Simulation summary

MgZn5S5Se [P3m1] / PBEsol / ε(0) 8.9
Rb2CaMgSb2 [P-4m2] / SOGGA (remark: doubtful) / ε(0) 11.7